Calculated properties

r²SCAN+rVV10 and r²SCAN predicts that monoclinic AlGaMgTe2Se2 (C2) has an average LO phonon energy of 33 meV.